Calculated properties

Crystal & Space group & Case & Functional & Remark & Result \\
\hline
ZrTeS$_4$ & - & substitutional Sb on the S site (SbS) (next to 2 Te and 1 Zr) in a sheet, 1-in-48 replacement & r2SCAN & - & total spin moment per cell 1 μB; largest local spin magnetic moment μ$_{spin}$ 0.346 μB \\
Tl2PbZrS4 & C2/c & neutral H interstitial, 32-atom cell & N12 & doubtful & total spin moment per cell 0.045 μB; largest local spin magnetic moment μ$_{spin}$ 0.011 μB \\
Cs$_4$AgI$_3$ & Cmmm, no. 65 & substitutional Te on the I site (TeI) (site 2 of 2), 1-in-12 replacement & r2SCAN & - & total spin moment per cell 1 μB \\
β′-MoO$_3$ & - & substitutional Ag on the Mo site (AgMo) (site 1 of 2), 1-in-8 replacement & PBEsol & - & total spin moment per cell 1 μB; largest local spin magnetic moment μ$_{spin}$ 0.425 μB \\
FeF3 & I41/amd & Zn substituting for Fe, 1 in 8 & r2SCAN+rVV10 & doubtful: the moment doesn't fit the electron count, so bands are partly filled on this k-mesh & total spin moment per cell 5.333 μB; largest local spin magnetic moment μ$_{spin}$ 4.154 μB \\
ZnSe & - & substitutional P on the Zn site (PZn), 1-in-16 replacement & r2SCAN & - & total spin moment per cell 0.990 μB; largest local spin magnetic moment μ$_{spin}$ 0.429 μB \\
hexagonal WO3 & P6/mmm & Ti substituting for W, 16.7% Ti & r2SCAN & doubtful & total spin moment per cell 2 μB; largest local spin magnetic moment μ$_{spin}$ 0.227 μB \\
Ba$_2$HgS$_3$ & Pnma, no. 62 & substitutional P on the S site (PS) (site 3 of 3), dopant: P, 8.33% & r2SCAN & - & total spin moment per cell 1 μB; largest local spin magnetic moment μ$_{spin}$ 0.481 μB \\
α-BeO & - & substitutional P on the O site (PO), 1-in-36 replacement & optB86b-vdW & - & total spin moment per cell 1 μB; largest local spin magnetic moment μ$_{spin}$ 0.325 μB \\
C15 TaCo$_2$ & Fd-3m, no. 227 & substitutional Mo on the Co site (MoCo), 1-in-16 replacement & r2SCAN & doubtful: two programs disagree under PBEsol & total spin moment per cell 23.39 μB \\
Ca$_2$CoNiN$_2$ & P4$_2$/mnm, no. 136 & substitutional O on the N site (ON), 1-in-8 replacement & HSE06 & doubtful & total spin moment per cell 5 μB; largest local spin magnetic moment μ$_{spin}$ 1.777 μB \\
double perovskite Pb$_2$CoTeO$_6$ & C2/m, no. 12 & substitutional Cr on the Co site (CrCo), 1-in-4 replacement & r2SCAN+rVV10 & doubtful: the cell isn't fully relaxed & total spin moment per cell 11.67 μB; largest local spin magnetic moment μ$_{spin}$ 2.688 μB \\
W$_3$MoS$_3$Se$_5$ & P3m1, no. 156 & substitutional P on the Se site (PSe) (site 1 of 5), 1-in-15 replacement & rev-vdW-DF2 & doubtful & total spin moment per cell 0.185 μB; largest local spin magnetic moment μ$_{spin}$ 0.031 μB \\
InGaAl4As6 & Cm & neutral As vacancy (site 2 of 6), 36-atom cell & r2SCAN+D3(BJ)-ATM & - & total spin moment per cell 1 μB; largest local spin magnetic moment μ$_{spin}$ 0.113 μB \\
In$_3$AlAs$_2$Sb$_2$ & Pmm2, no. 25 & neutral In on the Sb site (InSb) (next to 4 In), 32-atom simulation cell & TM & doubtful: the moment doesn't fit the electron count, so bands are partly filled on this k-mesh & total spin moment per cell 0.511 μB; largest local spin magnetic moment μ$_{spin}$ 0.059 μB \\
K$_2$Li$_2$RhO$_4$ & C2/m, no. 12 & substitutional F on the O site (FO) (3-fold site), 1-in-16 replacement & PBEsol & - & total spin moment per cell 3 μB; largest local spin magnetic moment μ$_{spin}$ 0.519 μB \\
La2GeMoO8 & I-4 & neutral Ge vacancy, 48-atom cell & PBEsol & - & total spin moment per cell 4 μB; largest local spin magnetic moment μ$_{spin}$ 0.595 μB \\
15R-SiC & - & substitutional Mg on the Si site (MgSi) (site 4 of 5), 1-in-35 replacement & AM05 & - & total spin moment per cell 1.943 μB; largest local spin magnetic moment μ$_{spin}$ 0.194 μB \\
Sr3ScRhO6 & R-3c & Mn substituting for Rh, 1 in 4 & r2SCAN+rVV10 & - & total spin moment per cell 4 μB; largest local spin magnetic moment μ$_{spin}$ 3.400 μB \\
SrMg2N2 & P4mm & neutral N interstitial, 30-atom cell & PBEsol+D3 & - & total spin moment per cell 1 μB; largest local spin magnetic moment μ$_{spin}$ 0.395 μB \\
Sc$_4$InAlN$_6$ & Pmm2, no. 25 & substitutional C on the N site (CN) (site 1 of 6), 1-in-24 replacement & r2SCAN & - & total spin moment per cell 1 μB; largest local spin magnetic moment μ$_{spin}$ 0.421 μB \\
TlHgInCl$_6$ & P312, no. 149 & neutral Cl-site vacancy (VCl), 27-atom simulation cell & r2SCAN & - & total spin moment per cell 1 μB; largest local spin magnetic moment μ$_{spin}$ 0.385 μB \\
LaZr$_2$NbO$_8$ & I-4, no. 82 & neutral Nb on the Zr site (NbZr) (4-fold site), 24-atom simulation cell & r2SCAN & - & total spin moment per cell 1 μB; largest local spin magnetic moment μ$_{spin}$ 0.340 μB \\
tetragonal SrHfO3 & I4/mcm & Ru substituting for Hf, 1 in 6 & PBEsol & - & total spin moment per cell 2 μB; largest local spin magnetic moment μ$_{spin}$ 1.184 μB \\